Calculated properties

crystal	space group	theory	calculated direct QP gap (G₀W₀+SOC) [eV]	lowest direct bandgap relative to the fundamental bandgap (one-shot GW with spin-orbit interaction) [eV]
γ-In2Se3	P61	G₀W₀@r2SCAN (with r2SCAN's spin-orbit coupling added)	2.17	0.00
In4Se3S	P63mc	G₀W₀@r2SCAN (with r2SCAN's spin-orbit coupling added)	1.51	0.00
orthorhombic Li2HfO3	Cmmm	G₀W₀@r2SCAN (with r2SCAN's spin-orbit coupling added)	7.10	0.46
In4AsP3	Amm2	G₀W₀@r2SCAN (with r2SCAN's spin-orbit coupling added)	1.07	0.00
monoclinic Rb2Te5	C2/m	G₀W₀@r2SCAN (with r2SCAN's spin-orbit coupling added)	1.28	0.29
Bi2Al4O9	Pbam	G₀W₀@r2SCAN (with r2SCAN's spin-orbit coupling added)	4.69	0.00
pyrochlore Bi2Ti2O7	-	G₀W₀@r2SCAN (with r2SCAN's spin-orbit coupling added)	3.60	0.00
MgHgCd2Se4	I-42m	G₀W₀@r2SCAN (with r2SCAN's spin-orbit coupling added)	1.77	0.00
Ca4Al6O13	I-43m	G₀W₀@r2SCAN	6.75	0.00
orthorhombic Ca2SnSe4	Cmmm	G₀W₀@r2SCAN (with r2SCAN's spin-orbit coupling added)	1.63	0.00
monoclinic AuGeAs	C2	G₀W₀@r2SCAN (with r2SCAN's spin-orbit coupling added)	0.77	0.28
orthorhombic ordered Mg0.5Zn0.5O	Pmc21	G₀W₀@r2SCAN (with r2SCAN's spin-orbit coupling added)	4.68	0.00
ZrNF	P21/c	G₀W₀@r2SCAN (with r2SCAN's spin-orbit coupling added)	3.99	0.46
cubic BaSnO3	Pm-3m	G₀W₀@r2SCAN (with r2SCAN's spin-orbit coupling added)	3.38	0.41
monoclinic Mg2Ge2SbP3	C2	G₀W₀@r2SCAN (with r2SCAN's spin-orbit coupling added)	1.76	0.00
Sn2Sb2Te5	P-3m1	G₀W₀@r2SCAN (with r2SCAN's spin-orbit coupling added)	0.44	0.03
beta-LuBO3	-	G₀W₀@r2SCAN (with r2SCAN's spin-orbit coupling added)	8.26	0.32
BaIn2P2	P21/m	G₀W₀@r2SCAN (with r2SCAN's spin-orbit coupling added)	1.02	0.00
BiGa2S4	P4/nnc	G₀W₀@r2SCAN (with r2SCAN's spin-orbit coupling added)	2.96	0.12
Ge2Te3	P-1	G₀W₀@r2SCAN (with r2SCAN's spin-orbit coupling added)	1.67	0.18
orthorhombic BaH(OH)	Pnma	G₀W₀@r2SCAN (with r2SCAN's spin-orbit coupling added)	6.19	0.13
monoclinic Zn2Si2SbAs3	C2	G₀W₀@r2SCAN (with r2SCAN's spin-orbit coupling added)	1.41	0.00
rhombohedral ordered Mg0.5Hg0.5Te	R3m	G₀W₀@r2SCAN (with r2SCAN's spin-orbit coupling added)	0.88	0.00
rhombohedral Y6TeO12	R-3	G₀W₀@r2SCAN (with r2SCAN's spin-orbit coupling added)	5.70	0.14